Simulation summary

formula	case	theory	Hirshfeld-integrated spin density ρ_s on the tert-butoxide group
gaseous Si(OMe)3(OtBu)⁺	doublet, cation of: (tert-butoxy)trimethoxysilane	ωB97X-D3(BJ)	0.95